[DFT (r2SCAN)] Al2Ir2La(100) surface (No. 129), 6.4 Å slab: density of states within about 0.2 eV of the Fermi level = 0.571 states/eV per atom
[r2SCAN+rVV10] SnIn2O5(001) surface (No. 63), 5.2 Å slab: electron affinity = 4.45 eV
[DFT-LDA] Sc2LuMg3N3O3 (No. 12): computed band gap = 0.52 eV
[DFT (PBEsol)] VCo2Ge2 (No. 139): volume = 13.2 Å³/atom